We ran r2SCAN+rVV10 on W(NtBu)2(NMe2)2 adsorbed on bare Si0.5Ge0.5(100), with buckled dimers (p(2×2)) (non-dissociative adsorption, θ = 0.41 nm⁻²) (remark: partly dissociated, with a bond stretched by over 18%; one random arrangement of the alloy) and found that its shortest W-Ge bond length between adsorbate and surface is 2.68 Å, its shortest N-Si bond length between adsorbate and surface is 1.80 Å, its largest adsorption-induced change in W-N bond length is 0.439 Å and its largest adsorption-induced change in C-N bond length is 0.068 Å.